formula; case; method; remark; ¹⁷O C_Q [MHz]; η_Q
am-InGaZnO4; "O atom (bonded to 2 In, 1 Ga and 1 Zn; 3.36 Å from the defect) at an O vacancy (charge 0; the missing O was bonded to 2 In and 1 Zn; nearest metals In at 1.8 Å, In at 1.8 Å, Zn at 2.9 Å, Zn at 3.4 Å and Ga at 3.6 Å)"; DFT-r2SCAN; "such values missed their lab check; a learned potential made the glass"; 2.44; 0.76